{"compound": "ZrTa2C3", "space_group": "C2/m, No. 12", "method": "LDA", "remark": "doubtful: it includes the strain energy of another functional's geometry", "energy relative to the Immm order [meV/atom]": -9.169}